Computed values

clean Si(001)-(2×1) surface, band of the scissor of NH2 bonded to Ge (one mode per cell) at the reacting site after the step NH3(g) → NH2* + H* (at neighbouring atoms of two dimers in one row (bare Ge and bare Ge)), cell covering 2.4 square nanometres / DFT-PBEsol (remark: not checked against measurements; the product may have lower forms) / infrared intensity (per cell, field normal to the surface) 7.1 km/mol
α-cristobalite SiO2(101) with 4.9 single silanols per nm², band of the O-H stretch of weakly hydrogen-bonded OH bonded to Si (the lower in wavenumber of 2 such; one mode per cell) at the reacting site before the step O-H* + Ir(MeCp)(chd) → O-Ir(chd)* + MeCpH (chd = 1,3-cyclohexadiene), 1.6 nm² cell / rev-vdW-DF2 (remark: not checked against measurements) / infrared intensity (per cell, field normal to the surface) 16 km/mol
OH-terminated amorphous InGaZnO4 (6.9 OH nm⁻²), band of the O-H stretch of hydrogen-bonded OH bonded to Ga and In (one mode per cell) at the reacting site after the step O-H* + AlMe3 → O-AlMe2* + CH4, cell covering 1.2 square nanometres / rev-vdW-DF2 (remark: not checked against measurements; one small patch, and a learned potential made the glass; the product may have lower forms) / infrared intensity (per cell, field normal to the surface) 13 km/mol
hydroxylated (-111) surface of monoclinic HfO2 with 2.3 terminal OH/nm² and 2.3 bridging OH/nm², band of the umbrella of CH3 bonded to C (mixed with the bend of CH bonded to two C and Ru; C-C stretch of CH bonded to two C and Ru; one mode per cell) at the reacting site after the step O-H* + Ru(EtCp)(dmpd) → O-Ru(EtCp)* + Hdmpd (dmpd = 2,4-dimethylpentadienyl), cell covering 1.3 square nanometres / r2SCAN+rVV10 (remark: not checked against measurements; the product may have lower forms) / infrared intensity (per cell, field normal to the surface) 0.5 km/mol
β-Si3N4(0001) covered with NH2 (6.0 nm⁻²) and NH (6.0 nm⁻²), band of the N-H stretch of NH bonded to Hf and Si (one mode per cell) at the reacting site after the step N-H* + N-HfCl3* → (N)2HfCl2* + HCl (earlier: HfCl4 binds at N-H and loses Cl as HCl), cell covering 1.5 square nanometres / r2SCAN+rVV10 (remark: not checked against measurements; the product may have lower forms) / infrared intensity (per cell, field normal to the surface) 0.2 km/mol
hydroxylated α-Al2O3(0001), with 15.3 bridging OH per nm², band of the umbrella of CH3 bonded to O (mixed with the antisymmetric deformation of CH3 bonded to O; 2 modes per cell) at the reacting site after the step O-H* + SiPh(OMe)3 → O-SiPh(OMe)2* + MeOH, 1.4 nm² cell / DFT-PBEsol (remark: not checked against measurements; the product may have lower forms) / infrared intensity (per cell, field normal to the surface) 2.4 km/mol